DFT results

When a Si dangling bond (backed by two O and one Si) with As in place of the Si near the interface of SiO2 on Si0.75Ge0.25(110) strained to Si (1.4 Å from interface 1 on the amorphous SiO2 side) is calculated with HISS (remark: one site in one model; shallow levels aren't counted), the stable charge state q for EF anywhere in the Si0.75Ge0.25 band gap is 0.00 e.

When an H atom (neighbours Zn at 1.63 Å (which has 3 O), Zn at 1.70 Å (3 O); nearest O at 2.79 and 2.89 Å) at an O vacancy holding one H (charge 0; as H on metal; the missing O was bonded to 4 Zn; nearest metals Zn at 1.8 Å, Zn at 2.2 Å, Zn at 2.8 Å, Zn at 2.9 Å and In at 3.4 Å) in amorphous In-Ga-Zn-O (In:Ga:Zn = 1:3:6) is calculated with LAK on r2SCAN geometries (remark: not checked against measurements; a learned potential made the glass; it may ionize in a larger cell; this form is never the stable one in HSE06), the A_iso(¹H) is 16.9 MHz, the A_min(¹H) (hyperfine principal value of smallest magnitude) is 15.0 MHz, the ¹H A-tensor principal value (middle by absolute value) is 15.3 MHz and the principal value of A(¹H) with the largest magnitude is 20.3 MHz.

When a free-standing 1.19 nm thick (111) film of Ag in Fm-3m (5 atomic layers, with 6.9 Cl atoms/nm² adsorbed in an ordered layer on the top face) is calculated with r2SCAN, the geometry-optimised interlayer separation (layers 1 and 2 from the top) is 2.342 angstrom, the geometry-optimised interlayer separation (layers 2 and 3 from the top) is 2.379 angstrom and the geometry-optimised interlayer separation (layers 3 and 4 from the top) is 2.365 angstrom.

When a H–O defect pair (H_i–O_N) in AlN (total magnetic moment 1 μB for q = +1 and 0 μB for q = 0) is calculated with HSE06 (remark: one charge is never the lowest (negative U)), the ΔQ in the one-dimensional configuration coordinate diagram (+1/0) is 1.52 amu^½ Å and the largest atom displacement on changing charge state, +1/0 is 0.32 angstrom.

We ran harmonic transition-state theory on optB88-vdW//rev-vdW-DF2 on AlHCl* → AlH* + Cl* on the Al-terminated Ni2Al3(10-11) surface (remark: the same calculation in rev-vdW-DF2 missed its lab check on barriers) and found that its lg(k_fwd/s⁻¹) at 200 °C is 10.2, its lg(k_fwd/s⁻¹) at 300 °C is 10.6, its lg(k_fwd/s⁻¹) at 400 °C is 10.9 and its log10 of the reverse rate constant in s⁻¹ at 300 °C, per site at unit coverages is 7.8.

When the reaction of SiCl(CH3)3 with CH3CH2OH to form Si(CH3)3(OCH2CH3) and HCl in the gas phase is calculated with ωB97X-D3(BJ), the S(TS) − S(separated reactants) at 298 K and 1 bar on the singlet spin surface is -179.0 J/(mol K) and the change in zero-point energy on going from the free reactants to the singlet transition state is 8.4 kJ mol⁻¹.

We ran PBEsol on the band of the rock of CH3 bonded to Si (mixed with the antisymmetric Si-C stretch of CH3 bonded to Si; the 3rd highest in wavenumber of 3 such; 2 modes per cell) at the reacting site after the step Si-H* + SiMe3Cl → Si-SiMe3* + HCl on Si(100)-(2×1), with one H on each dimer atom (1.2 nm² cell) (remark: not checked against measurements; the product may have lower forms) and found that its IIR per cell (E ⊥ surface) is 0.1 km/mol.

When the recoil ejection of O from the surface of surface-fluorinated monoclinic HfO2(-111) (F areal density 18.3 nm⁻²) (T = 0 K, cell area A = 1.31 nm², outward recoil ⊥ surface, O bound to 4 substrate Hf atoms, height −2.94 Å relative to the topmost atom) is calculated with r2SCAN molecular dynamics (remark: not checked against measurements; it probably has to squeeze past another atom; from the kinematics of one elastic head-on hit from behind, so not a sputtering threshold), the lowest helium ion kinetic energy that can impart the threshold recoil is 29.0 eV, the lowest neon ion kinetic energy that can impart the threshold recoil is 18.8 eV, the lowest argon ion kinetic energy that can impart the threshold recoil is 22.7 eV, the lowest krypton ion kinetic energy that can impart the threshold recoil is 34.5 eV, the lowest xenon ion kinetic energy that can impart the threshold recoil is 47.9 eV and the electron energy at which the maximum energy transfer T_max equals the threshold recoil energy is 121 keV.

When the gas-phase oxidative addition Rh(acac)(cod) + CH3CH2I → Rh(C2H5)(acac)(cod)I (acac: acetylacetonate, cod: 1,5-cyclooctadiene) is calculated with PBE0-D3(BJ)//ωB97X-D3(BJ) (remark: the same calculation in ωB97M-V missed its lab check on activation energies; backside and radical paths weren't searched), the H(TS) − H(separated reactants) at 298 K on the singlet (S = 0) surface is 129.4 kJ mol⁻¹.

We ran PBEsol on r2SCAN geometries on one impact of a neutral 25 eV Ne atom on amorphous SiO2 with a free OH surface concentration of 1.4 × 10¹⁴ cm⁻² (incident along the normal, aimed at a point 0.1 Å from the highest Si atom, on a line that passes 1.28 Å from O at the top and 1.96 Å from H 0.1 Å above the top, slab at 0 K, at the moment of the greatest force on the projectile) (remark: not checked against measurements; one trajectory, not a mean; a learned potential made the glass) and found that its system potential energy measured from that of the unperturbed target and the free projectile is 12.94 eV.

When a nitrogen dangling bond with three Ga neighbours plus an added H atom, near the interface of Si3N4 grown on the polar faces of GaN (at a depth of 1.0 Å in GaN, measured from interface 2 between its N face (000-1) and Si3N4) is calculated with r2SCAN (remark: one site in one model; a lower structure may be missing; not checked against measurements), the H passivation (binding) energy vs. interstitial H at 4.9 Å depth in GaN, EF − E_VBM = 0 in GaN, positive if bound is 1.48 eV, the H binding energy, interstitial reference 4.9 Å into the GaN (positive = bound), EF at the GaN midgap is 2.40 eV and the E_bind(H) w.r.t. H_i 4.9 Å into GaN, positive if bound, EF at CBM(GaN) is 2.40 eV.

We ran r2SCAN on an O atom (bonded to 3 In; 2.87 Å from the defect) at an O vacancy (charge 0; the missing O was bonded to 4 In; nearest metals In at 1.9 Å, In at 1.9 Å, In at 2.3 Å, In at 2.4 Å and In at 3.8 Å) in non-crystalline In-Zn oxide of metal composition In:Zn = 5:1 (remark: not checked against measurements; a learned potential made the glass; it may ionize in a larger cell; with the core hole its sign may differ) and found that its O 1s binding energy shift in the initial-state approximation, relative to the O mean in the pristine film is 0.15 eV and its initial-state contribution to the O 1s binding energy shift, referenced to the same atom with no defect present is 0.38 eV.

When the ligand transfer F* + SOCl2 → Cl* + SOFCl, which hands Cl to a top In atom (originally bonded to 6 F) on (01-12) InF3 (A = 1.17 nm² per surface cell) is calculated with r2SCAN+rVV10 (remark: this method missed its lab check on barriers; the barrier may be largely the molecule's release from another site), the ΔE‡ relative to the adsorbed state is 0.52 eV, the TS energy relative to separated reactants is -0.11 eV, the reverse barrier from the adsorbed products is 0.52 eV and the overall energy barrier, desorption included (largest energy rise from any state to any later state) is 0.52 eV.

We ran DD-PBE0 on HSE06 geometries on a H–Li defect pair (H_i–Li_Ga) in GaN (charge 0, spin 1/2, about Cs symmetry, nucleus: Ga with 4 N at 1.92 to 1.94 Å, 1.94 Å from the atom with the most spin, mean of 2 alike) and found that its nuclear quadrupole coupling constant (NQCC) of gallium-69 is 13.0 MHz and its ∫(ρ↑ − ρ↓) dV over the atom's Voronoi cell is -0.006 electrons.

When the mean spectrum of 8 random O atoms in amorphous InGaZnO4 cooled from the melt at 270 K/ps (undefected host, quenched structure no. 8, broadening width 1 eV, energies corrected to reproduce the experimental peak in ZnO) is calculated with LAK with a full core hole on r2SCAN geometries (remark: such values missed their lab check; a learned potential made the glass), the O K-edge absorption threshold (taken at a cross-section of 0.25 Mb) is 531.73 eV, the spectral centroid Ec of the oxygen K-edge absorption in the range 528 to 548 eV is 538.31 eV, the oxygen K-edge absorption peak energy (1st of 2 peaks) is 533.6 eV and the O K-edge absorption peak energy (2nd of 2 peaks) is 537.8 eV.

When a Se atom (bonded to 3 W at 2.49 to 2.52 Å; 3.0 Å from the defect's centre; 1.7 Å into the monolayer WSe2 from the interface) at an O dangling bond (backed by two Hf) with Cl in place of the O (charge 0; 0.9 Å into the amorphous HfO2 from the interface) in a stack of HfO2 (amorphous) on WSe2 (monolayer) is calculated with r2SCAN ΔSCF on HSE06+D3(BJ) geometries (remark: atoms' shifts narrowly missed their lab check; one small model of the interface), the XPS binding-energy shift of Se 3d from the same atom's defect-free value is -0.17 eV.